First-principles data

[r²SCAN] YCrS3 (yttrium chromium sulfide) (No. 62): average electron effective mass = 0.55 m₀
[r2SCAN+rVV10] NaHgAuS2 (sodium mercury gold sulfide) (No. 49): modulus of the sulfur nuclear quadrupole coupling e²Qq/h = 5.55 MHz, highest nuclear quadrupole resonance frequency of sulfur = 3.04 MHz
[r2SCAN+rVV10] Cs3Sc2US6 (cesium scandium uranium sulfide) (No. 12): ρλ figure of merit along the worst transport axis = 716 ×10⁻¹⁶ Ω m², current spin polarisation P = 95 %
[r²SCAN] LaYScMg (F-43m): average volume of lanthanum atoms by Bader partitioning = 32.4 Å³, average volume of yttrium atoms by Bader partitioning = 24.8 Å³, average volume of scandium atoms by Bader partitioning = 39.7 Å³, average volume of magnesium atoms by Bader partitioning = 21.8 Å³
[r2SCAN+rVV10] potassium hexachlorotantalate(IV) (No. 139): average electron effective mass = 1.60 m₀
[r2SCAN+U] CrO6PbSb (No. 163): Pb 6s electron count per atom (filled states) = 1.0, centre of gravity of the occupied Pb 6s states with respect to the top of the valence band = -7.98 eV, Pb 6p electron count per atom (filled states) = 0.9, centre of gravity of the occupied Pb 6p states with respect to the top of the valence band = -4.69 eV, Cr 3d electron count per atom (filled states) = 4.0, centre of gravity of the occupied Cr 3d states with respect to the top of the valence band = -2.12 eV
[r2SCAN+rVV10] CsRbPaBr6 (cesium rubidium protactinium bromide) (No. 163): E_above_hull = 66 meV atom⁻¹, cohesive energy = 3.79 eV per atom, ρ_calc = 4.07 g cm⁻³, formation energy E_f calculated with spin–orbit coupling (SOC) = -1.860 eV per atom
[HSE] C14H16B2F4N4 (No. 14): calculated smallest direct gap = 2.52 eV, calculated band gap with SOC = 2.45 eV
[r²SCAN] ScRhSn4 (I4/mcm): wavelength at the reflectance minimum = 400 nm, R_min at the reflectivity dip = 50 %
[r²SCAN] Y2MnIr3Ge4 (P-4m2): shortest Ir–Ge distance = 2.43 Å, shortest Mn–Ge distance = 2.53 Å, shortest Y–Ge distance = 3.16 Å
[r²SCAN] Rb2Pt3PuO12 (R-3m): net magnetic moment μ = 0.22 μB per atom
[r2SCAN+rVV10] C13H24N2O (No. 13): C 2p electron count per atom (filled states) = 2.9, centre of gravity of the occupied C 2p states with respect to the top of the valence band = -4.69 eV, H 1s electron count per atom (filled states) = 0.7, centre of gravity of the occupied H 1s states with respect to the top of the valence band = -5.06 eV, O 2p electron count per atom (filled states) = 4.8, centre of gravity of the occupied O 2p states with respect to the top of the valence band = -2.83 eV
[r²SCAN] La3Ni4Sn2 (C2/m) (remark: metallic, and in good metals electrons carry most of the heat): ratio of bulk modulus to shear modulus = 3.53, longitudinal speed of sound = 3.84 km s⁻¹, transverse sound velocity = 1.74 km s⁻¹, average sound velocity = 1.96 km s⁻¹, Debye temperature θ_D = 210 K, κ_L,min = 0.53 W m-1 K-1
[r2SCAN+rVV10] K3Pd3As2 (R-3m): density of states at the Fermi energy = 0.39 per eV per atom
[r2SCAN+rVV10] Bi3S2Se2 (No. 12) (remark: metallic, and in good metals electrons carry most of the heat): ratio of bulk modulus to shear modulus = 4.86, longitudinal speed of sound = 2.66 km s⁻¹, transverse sound velocity = 1.07 km s⁻¹, average sound velocity = 1.21 km s⁻¹, Debye temperature θ_D = 117 K, κ_L,min = 0.28 W m-1 K-1
[r²SCAN] Ca-Ag-Sn compound Ca6Ag2Sn7 (No. 12) (remark: metallic, and in good metals electrons carry most of the heat): ratio of bulk modulus to shear modulus = 1.79, longitudinal speed of sound = 3.99 km s⁻¹, transverse sound velocity = 2.26 km s⁻¹, average sound velocity = 2.51 km s⁻¹, Debye temperature θ_D = 246 K, κ_L,min = 0.51 W m-1 K-1
[r²SCAN] catangasite (CTGS): formation energy = -2.91 eV per atom
[r²SCAN] LaCo3Ge2 (P63/mmc): real part of the relative permittivity at 633 nm = -2.0, absorptive part ε_2 of the complex permittivity for 633 nm light = 16
[r²SCAN] Na3PdSc3O8 (sodium palladium scandium oxide) (No. 166): Pd 4d electron count per atom (filled states) = 7.9, centre of gravity of the occupied Pd 4d states with respect to the top of the valence band = -3.40 eV, Sc 3d electron count per atom (filled states) = 1.2, centre of gravity of the occupied Sc 3d states with respect to the top of the valence band = -2.56 eV, O 2p electron count per atom (filled states) = 5.0, centre of gravity of the occupied O 2p states with respect to the top of the valence band = -2.09 eV
[r²SCAN] ordered PdIn0.25Al0.75 (No. 166): T_vis of a 10 nm film = 67 %, width of the photon-energy range with hyperbolic dispersion = 0.00 eV, mean ε2 over 800–2500 nm (interband only, no Drude term) = 5.8
[r²SCAN] AsGe2S3Y6 (No. 12): real part of the relative permittivity at 633 nm = 5.3, absorptive part ε_2 of the complex permittivity for 633 nm light = 9.0
[r²SCAN] Nb2Rh3In (P4/mmm): ρλ figure of merit along the worst transport axis = 11.3 ×10⁻¹⁶ Ω m²
[r2SCAN+rVV10] CaScBi (P4/nmm): N(E_F) with SOC = 0.71 per eV per atom
[r2SCAN+U] SrCu2(SeO3)2Cl2 (P21): shortest Se–O distance = 1.69 Å, shortest Cu–O distance = 1.93 Å, shortest Cu–Cl distance = 2.32 Å, shortest Sr–O distance = 2.50 Å
[r²SCAN] Ca-Al compound Ca7Al13 (No. 164): density of states at the Fermi energy = 0.45 per eV per atom
[HSE] Rb3Tb2DyTe6 (rubidium terbium dysprosium telluride) (No. 12) (remark: 4f levels left out): calculated E_g = 1.93 eV
[r2SCAN+rVV10] Br3ClNp (No. 51): VB1–VB2 splitting in the spin channel of the VBM = 0.00 eV
[r²SCAN] CGe6Ti10 (No. 162): bare intraband plasma frequency ħω_p = 2.21 eV, smallest principal value of unscreened ħω_p = 1.69 eV, lowest-energy plasmon = 18.78 eV, absorptance averaged over the solar spectrum in the opaque limit = 49 %, T_vis of a 10 nm film = 26 %, width of the photon-energy range with hyperbolic dispersion = 0.00 eV
[r²SCAN] B2CaO6Ra2 (No. 12): formation energy = -3.03 eV per atom
[r²SCAN] La-Cu-Al compound La2Cu2Al3 (No. 12) (remark: metallic, and in good metals electrons carry most of the heat): ratio of bulk modulus to shear modulus = 1.89, longitudinal speed of sound = 4.86 km s⁻¹, transverse sound velocity = 2.71 km s⁻¹, average sound velocity = 3.01 km s⁻¹, Debye temperature θ_D = 327 K, κ_L,min = 0.76 W m-1 K-1
[r²SCAN] La-Zn-Al compound La2Zn12Al5 (No. 166): bare intraband plasma frequency ħω_p = 4.28 eV, smallest principal value of unscreened ħω_p = 4.20 eV, lowest-energy plasmon = 13.15 eV, localised surface plasmon Q factor (−ε_1/ε_2) for 633 nm light = 0.30, absorptance averaged over the solar spectrum in the opaque limit = 30 %, T_vis of a 10 nm film = 11 %
[r²SCAN] ZrTi5Zn6 (Immm): plasma frequency ω_p = 1.42 eV, square root of the mean-square Fermi velocity = 2.25 ×10⁵ m/s, ρ·λ = 58.8 ×10⁻¹⁶ Ω m², smallest principal plasma frequency = 1.17 eV, largest principal value of ω_p = 1.62 eV, resistivity scaling figure of merit ρλ for the best axis = 44.7 ×10⁻¹⁶ Ω m²